First-principles data

[B2GP-PLYP-D3(BJ)//ωB97X-D3(BJ)] gas-phase dissociation Zr(CH2Ph)Cl3 → Zr(CH2Ph)Cl2 + Cl (remark: not checked against measurements): bond dissociation energy (BDE) at 0 K = 4.84 eV
[r2SCAN molecular dynamics] rearranged form of amorphous SiO2 with F, one impact of a neutral 15 eV Ar atom, incident along the normal, on a line that passes 0.56 Å from F 1.4 Å below the top and 0.92 Å from Si 2.3 Å below the top, slab at 0 K, depths below the host's highest atom, negative above it (remark: the total energy wasn't well conserved; one trajectory, not a mean; a learned potential made the glass): kinetic energy (KE) of the substrate atoms at a simulation time of 638.1 fs = 2.30 eV, kinetic energy (KE) of the substrate atoms at a simulation time of 680.1 fs = 2.22 eV
[rev-vdW-DF2//r2SCAN+rVV10] clean Ge(001)-2×1, with its top layer of Si, reaction AsH3(g) → AsH2* + H* (dissociative adsorption) at the two atoms of one dimer (bare Si and bare Si), 2.56 nm² cell (remark: r2SCAN+rVV10 missed its lab check on barriers): activation energy with respect to the adsorbed reactant = 0.51 eV, apparent barrier referenced to separated reactants = -0.27 eV, reverse barrier = 1.95 eV
[r2SCAN-D4//ωB97X-D3(BJ)] gas-phase electron-impact dissociative ionization Mo(C4H6)(CO)3 + e⁻ → CO⁺ + Mo(C4H6)(CO)2 + 2e⁻, ligand: butadiene (remark: not checked against measurements): thermodynamic threshold energy at 0 K = 15.96 eV